Computed values

Task: estimate the r2SCAN+U result for iron(III) niobate (C2/m).
Answer: volumetric strain ΔV/V0 due to filling with Li 8.9 %, average lithium insertion voltage 2.24 V, average binding energy Eb of Li in the voids of the host lattice 2.24 eV per atom, inserted Li per f.u. 1 and decomposition energy after filling with lithium (negative if stable) 34 meV per atom

Q: What does HSEsol give for CuSiB6 (Pbca)?
A: The magnetic moment per atom is 0.00 Bohr magnetons per atom.

Q: What does r2SCAN+U fit to orders, Monte Carlo give for rutile iron(II) fluoride (transition: Néel)?
A: The Néel point from a spin-model fit to magnetic orders is 58 K.
In the lab, it shows a Néel temperature of 79 K.

Q: What does r2SCAN+U+rVV10 give for nickel oxyhydroxide (Pmn2_1)?
A: The magnetic moment per atom is 0.25 Bohr magnetons per atom.

Task: estimate the r2SCANh result for ZnSiAsP (I2_12_12_1).
Answer: heat of formation -0.35 eV per atom

Q: What does DD-r2SCANH with spin-orbit coupling give for Cs4SnF6 (Cm)?
A: The theoretical electronic band gap is 6.25 eV.

Q: What does r2SCAN give for InN3 (R-3m)?
A: The theoretical density is 3.20 g/cm³, the decomposition energy ΔEd (compound minus competing phases) is 548 meV per atom and the cohesive energy per atom is 3.70 eV per atom.

Q: What does r2SCAN give for Ba2AgO2Cl (R-3m)?
A: The r2SCAN-calculated ε_inf is 3.53.

Q: What does PBEsol+U+V (U and V by linear response) give for FeS2O7 (C2)?
A: The largest atomic magnetic moment from PBEsol+U+V is 3.49 Bohr magnetons.

Task: estimate the r2SCAN result for ScTi2Cu2P4 (P-3m1) (no spin).
Answer: heat of formation -0.96 eV per atom

Q: What does r2SCAN give for InSn4 (P6/mmm)?
A: The theoretical density is 7.16 g/cm³, the cohesive energy per atom is 2.98 eV per atom and the total density of states (TDOS) at EF is 0.486 per eV per atom.

Q: What does PBEsol give for W2MnB2 (P4/mbm)?
A: The heat of formation is -0.45 eV per atom.